PBEsol predicts that TaPt₂Al₃ [#123] (lattice parameters set to TaCo₂Al₃ values) has a density of states within about 0.2 eV of the Fermi level of 0.385 states/eV per atom.